When a Cd atom occupying an In lattice site in cubic InP in F-43m (most favourable atomic arrangement for each defect charge) is calculated with HSE, the isotropic principal value of the elastic dipole (positive if it expands the crystal) (charge -1, Fermi level at the valence band top) is -0.1 eV.